DFT results

When Bi1 Fe2 La1 O6 (R3) (spins ferromagnetic) is calculated with HSE03, the largest on-site spin moment is 4.238 Bohr magnetons.

When Cd3 Mn1 Se1 Te3 (Amm2) (at 4 GPa) is calculated with hybrid DFT (HSE06), the largest on-site spin moment is 4.433 Bohr magnetons.

When Ag1 Mn1 O2 (Cmcm) (+3% biaxial strain in the (001) plane, other dimensions held) is calculated with DFT-PBEsol, the largest on-site spin moment is 3.656 Bohr magnetons, the strain energy per atom is 15.43 meV atom⁻¹ and the average in-plane normal stress (+ tensile, − compressive) is 6.833 GPa.

When Cr4 Mo1 Zr1 (P3̄m1) is calculated with DFT-PBE, the largest on-site spin moment is 0.000 Bohr magnetons.

We ran rev-vdW-DF2+U on Mn1 Te2 Zn1 (Cm) (-0.75% biaxial strain in the (010) plane) and found that its largest on-site spin moment is 4.520 Bohr magnetons.

We ran r²SCAN+rVV10 on In1 Mn2 Na1 Te4 (I4̄2m) and found that its largest on-site spin moment is 4.317 Bohr magnetons.

When F3 Mg1 O1 V1 (C222₁) is calculated with PBE+U, the largest on-site spin moment is 1.940 Bohr magnetons.

We ran r²SCAN+rVV10 on Ni1 P2 Se6 Sn1 (C2) and found that its largest on-site spin moment is 1.314 Bohr magnetons.

We ran DFT (r2SCAN) on Al2 Fe1 O6 Ru1 (R3) and found that its largest on-site spin moment is 3.972 Bohr magnetons.

We ran hybrid DFT (HSE06) on F4 In2 Ni1 (I4/mmm) (remark: not the ground state) and found that its largest on-site spin moment is 1.757 Bohr magnetons.

We ran BLYP on HfTi2VO8 (Pm) (+1.6% uniaxial strain along [100]) and found that its largest on-site spin moment is 0.982 Bohr magnetons.

We ran hybrid DFT (HSE06) on Mn2 S1 Se1 (P6̄m2) (at 4 GPa) and found that its largest on-site spin moment is 3.761 Bohr magnetons.

We ran PBE+U on Cr1 O9 Rb2 Si3 (P1) and found that its largest on-site spin moment is 2.120 Bohr magnetons.

When F10 Fe1 Ga2 Mn1 (C2/m) (+1.5% biaxial strain in the (001) plane) is calculated with DFT-PBE, the largest on-site spin moment is 4.063 Bohr magnetons and the average in-plane normal stress (+ tensile, − compressive) is 1.742 GPa.

We ran PBE+U on K1 Mn2 O10 Se2 (C2/m) and found that its largest on-site spin moment is 3.810 Bohr magnetons.

We ran hybrid DFT (HSE06) on Fe1 P2 S6 V1 (C2) (at 4 GPa) and found that its largest on-site spin moment is 3.402 Bohr magnetons.